Calculated properties

According to DFT (r2SCAN), ScCa2BiO6 (R3) (+1.12% shear strain between [0001] and [11-20]) has an E(ε) − E(0) of 0.381 meV per atom and a shearing stress of 0.823 GPa.